{"compound": "FeTeO4", "space_group": "Cmmm", "method": "r2SCAN", "remark": "not the ground state", "largest on-site spin moment [μ_B]": 3.773}
{"compound": "Ti3V2CN4", "space_group": "#166", "method": "LDA", "V/N [Å^3/atom]": 8.8}
{"compound": "ScGaO3", "space_group": "#155", "system": "cell parameters taken from InGaO3", "method": "revPBE", "theoretical smallest direct gap [eV]": 3.232}
{"compound": "MgAg2CrF7", "space_group": "Imma", "method": "PBE+U", "theoretical band gap on the k-point mesh, which may exceed the true gap (0 if below 0.1 eV) [eV]": 1.89}
{"compound": "CoCuC2", "space_group": "#38", "system": "at 4.5 GPa", "method": "PBE", "remark": "doubtful: the run may have ended in a false, metastable or unconverged electronic or spin state", "V/N [Å^3/atom]": 8.3}
{"compound": "perovskite CaMnO3", "space_group": "#62", "method": "LDA", "remark": "not the ground state", "largest on-site spin moment [μ_B]": 2.490, "measured": "ordered moment = 2.7 μB (perovskite, for Mn, 97% of Mn as Mn4+)"}
{"compound": "CoNiSi4", "space_group": "#123", "system": "(001) biaxial strain, ε = -3%", "method": "GFN1-xTB (tight binding)", "V/N [Å^3/atom]": 14.2}
{"compound": "ScGe2TaO6", "space_group": "#123", "method": "SevenNet-l3i5 (machine-learned potential)", "E_f [eV atom⁻¹]": -1.99}
{"compound": "Ba3SrO2I4", "space_group": "#8", "method": "PBE", "E_f [eV atom⁻¹]": -2.25}
{"compound": "NiAgIn", "space_group": "#194", "system": "cell parameters taken from NiCuIn", "method": "PBE", "density of electronic states g(E) within roughly 0.2 eV on either side of the Fermi level [states/eV per atom]": 0.448, "largest on-site spin moment [μ_B]": 0.000}
{"compound": "Ba2ZrTiO6", "space_group": "#123", "system": "(110) biaxial strain, ε = -2.4%", "method": "SevenNet-0+D3(BJ) (machine-learned potential)", "V/N [Å^3/atom]": 13.6}
{"compound": "TiW2MoS8", "space_group": "#156", "method": "GFN1-xTB (tight binding)", "V/N [Å^3/atom]": 17.1}